With DFT-r2SCAN, we obtain for Al4Fe3Mn2 (space group P-3m1, trigonal) a volume per atom of 13.1 Å³ per atom.
Calculations on LaAs5 (space group P21/m, monoclinic) with DFT-r2SCAN yield a formation enthalpy of -0.59 eV per atom.
With DFT-r2SCAN, we obtain for a CuCaSeF(102) slab (space group P4/nmm, tetragonal) an electron affinity (semilocal DFT) of 2.27 eV and a semilocal ionization energy of 4.09 eV.
Calculations on a NbInO3(001) slab (space group C2/m, monoclinic) with the study of adsorption in HSE06 (starting from r²SCAN's structures) yield a H adsorption energy (HSE06) of 0.56 eV.
Calculations on HfSiTe (space group P4/nmm, tetragonal) with r²SCAN+D4 yield a calculated band-gap energy of 0.00 eV.
With DFT-r2SCAN, we obtain for Sn2TiO6 (space group P42/mnm, tetragonal) a calculated band-gap energy of 2.23 eV.
Calculations on CdGeI4 (space group C2/m, monoclinic) with r²SCAN+rVV10 yield a volume per atom of 35.7 Å³ per atom.
With DFT-r2SCAN, we obtain for Ni2SrP4 (space group Fddd, orthorhombic) a volume per atom of 16.7 Å³ per atom.